First-principles data

* CaYCuZn (F-43m): r2SCAN meta-GGA average Bader volume of Ca 14.0 Å^3, average Bader volume of Y 18.3 Å^3, average Bader volume of Cu 27.6 Å^3, average Bader volume of Zn 28.4 Å^3
* Ca2Ag4Ga3Al (P-4m2): r2SCAN meta-GGA Al 3p PDOS per atom integrated over occupied states 2.5, occupied Al 3p band center relative to the Fermi level -2.93 eV
* yttrium scandium magnesium nitride (Y₂ScMgN) (P4/mmm, no. 123): r2SCAN meta-GGA reflectance at a wavelength of 450 nm 46 %, reflectance at a wavelength of 550 nm 45 %, reflectance at a wavelength of 633 nm 43 %, reflectance at a wavelength of 650 nm 43 %
* intermetallic CaMg₆Zr (P6̄m2, no. 187): r2SCAN meta-GGA cell volume per atom 23.9 Å^3/atom
* Fe2AsP (Pmc21): r2SCAN meta-GGA maximum local spin magnetic moment μ_spin within a sphere 1.63 μB, average spin splitting in the highest 1 eV of occupied states 0.018 eV, mean spin splitting ⟨ΔE_s⟩ of the empty bands (lowest 1 eV) 0.026 eV, energy difference E_non-AM − E_AM between the most stable non-altermagnetic and altermagnetic orders 39 meV per magnetic atom
* C₈H₁₂ClCu (P1̄, no. 2): r2SCAN with spin–orbit coupling spin splitting of the valence band 0.00 meV, linear spin-splitting coefficient for holes 0.00 eV Å, conduction-electron spin splitting 0.00 meV, conduction-band spin-splitting constant α 0.00 eV Å
* lithium plutonium oxide (Li₇PuO₆) (R3, no. 146): r2SCAN+U onset of opposite-spin states below the top of the valence band 0.65 eV, spin splitting between the conduction band edges 0.38 eV
* C₁₃H₇CdNO₅ (P1̄, no. 2): r2SCAN+rVV10 electron effective mass m* along a direction tilted 5° from the reciprocal axis b* 2.7 m_0, effective mass m_n* for electrons 17° away from [101̄] 9.5 m_0, effective mass m_n* for electrons 7° away from [101] 12 m_0